A neutral F-site vacancy (V_F) in CrNbF6 (space group I4/mmm) (Wyckoff position 4e at (0, 0, 0.28), F-rich limit) was studied in r2SCAN+U, where its formation enthalpy equals 5.6 eV.
A Sc dopant on a Mg site (Sc_Mg) in antifluorite dimagnesium carbide was studied in DFT-HSE06, where its (0/+) level relative to the valence band maximum equals 1.38 eV and its (0/+) level's depth below the conduction band minimum equals 0.02 eV.
Cr migration by the interstitial mechanism in GaAs (zinc-blende, charge +1, unpaired electrons: 5) was studied in DFT-r2SCAN, where its 3D migration barrier equals 0.46 eV.
Within r2SCAN with HSE06 band edges, Mg on La's site in La3AlO6 (space group Cmc21) (site 8b at 0.19 0.39 0.04) (remark: further charges may be stable) is found to have a (−/+) level relative to the valence band maximum of 1.35 eV and a (−/+) level's depth below the conduction band minimum of 4.45 eV.
Within DFT-r2SCAN, a (010)-oriented Ca3VN3 surface (space group Cmcm) (outermost layer 3 Ca, subsurface 3 N) is found to have a calculated surface bandgap Eg of 1.06 eV.
Within HSE06 on a learned potential's paths, Cu migration by the vacancy mechanism in chalcopyrite CuInS2 (space group I-42d) (charge: 1, path: the easiest) is found to have an activation energy for migration of 1.14 eV.
Within DFT-r2SCAN, a (210)-oriented barium selenate surface (space group Pnma) (outermost layer O, subsurface O and 2 O) is found to have a surface formation energy of 0.4 J/m2.
Within DD-RSH-CAM, Mg on Ru's site in LiMg2RuH7 (space group P63/mmc) is found to have a (0/2+) level relative to the valence band maximum of 3.63 eV and a (0/2+) level's depth below the conduction band minimum of 2.42 eV.